First-principles data

| Formula | Space group | Case | Functional | Remark | Result |
|---|---|---|---|---|---|
| α-PbO₂-type (TiO₂)_8 cell with 1 O → S | - | fully optimized at 0 GPa | HSE06 on r²SCAN+rVV10 geometries | the same calculation in r2SCAN+rVV10 missed its lab check; functionals give different forms of the α-PbO2-type cell; these methods wrongly put other TiO2 phases below rutile; the α-PbO2-type cell's phonons weren't tested | relative phase energy E − E(rutile) -1.7 meV per formula unit |
| wurtzite ZnO | P6₃mc | Ag substituting for Zn (AgZn), charge +1, spin 1, about Cs symmetry, nucleus: Zn with 4 O at 1.95 to 2.02 Å, 3.42 Å from the atom with the most spin, mean of 3 alike | r²SCAN on HSE06 geometries | - | ⁶⁷Zn electric quadrupole coupling e²qQ/h 10.1 MHz; net spin within the atom's Voronoi cell 0.007 electrons |
| CuAl₂ | I4/mcm | O at a vacancy trap on the Al sublattice, O neighboring 3 Al, incl. Al vacancy formation, μ_O from O₂(g), μ_Al from pure Al | r²SCAN+rVV10 on rescaled r²SCAN geometries | not checked against measurements | E_sol (no ZPE) -2.97 eV; ΔE_sol (with r2SCAN ZPE correction) -2.93 eV |
| hydroxyl-terminated α-Al₂O₃(0001) at a bridging OH coverage of 15.3 nm⁻² | - | O atom (in C9H21O3Ti; bonded to C and Ti; accepting an H bond from O; one of 3 alike) of the adsorbed product of the step O-H* + Ti(OiPr)4 → O-Ti(OiPr)3* + iPrOH, surface coverage 0.73 nm⁻² | HSE06 ΔSCF on r²SCAN+rVV10 geometries | not checked against measurements; the product may have lower forms | core-level O 1s binding-energy shift (relative to O bonded to C and Ti in gaseous Ti(OiPr)4) -1.69 eV |
| a-InGaZnO (In:Ga:Zn = 3:2:1) | - | In atom (bonded to 5 O; 3.44 Å from the defect) at an O vacancy holding one H (charge +1; as H on metal; the missing O was bonded to 2 In, 1 Ga and 1 Zn; nearest metals Ga at 1.9 Å, Zn at 2.5 Å, In at 2.7 Å, In at 3.1 Å and In at 3.6 Å) | r2SCAN | such values missed their lab check, which had only other elements; a learned potential made the glass | ¹¹⁵In quadrupolar coupling constant C_Q 160 MHz; EFG tensor asymmetry 0.38 |
| gas-phase dissociative ionization e⁻ + GeMe3Cl → GeMe3⁺ + Cl + 2 e⁻ | - | - | PBE0-D3(BJ)//ωB97X-D3(BJ) | not checked against measurements | thermodynamic threshold energy at 0 K 10.71 eV |
| the reaction cyclo[C(CHCH)CHCHCHCH]* + O* → cyclo[C(CHCH)CCHCHCH]* + OH* on Rh(211) | - | - | harmonic transition-state theory on RPBE//rev-vdW-DF2 | - | log10(k_f/s⁻¹) at 200 °C, per site at unit coverages -0.1; log10(k_f/s⁻¹) at 300 °C, per site at unit coverages 2.2; log10(k_f/s⁻¹) at 400 °C, per site at unit coverages 3.9; base-10 logarithm of the per-site reverse rate constant in s⁻¹ at 300 °C and unit coverages 2.9 |
| monoclinic HfO₂(-111) ALD starting surface with 2.3 terminal hydroxyls and 2.3 bridging hydroxyls (OH) per nm² | - | reaction O-H* + O-Hf(OH)3* → (O)2Hf(OH)2* + H2O (condensation; following O-H* + HfCl4 → O-HfCl3* + HCl and then O-HfCl3* + H2O → O-HfCl2(OH)* + HCl and then O-HfCl2(OH)* + H2O → O-HfCl(OH)2* + HCl and then O-HfCl(OH)2* + H2O → O-Hf(OH)3* + HCl; the grafted Hf is bonded to two O and one OH of the surface), surface cell area 1.31 nm² | ωB97M-V//r²SCAN+rVV10 | not checked against measurements | reaction barrier 1.10 eV; reverse barrier from the adsorbed products 0.21 eV; overall reaction barrier, maximum energy rise from any state to a subsequent state, including product desorption 2.12 eV |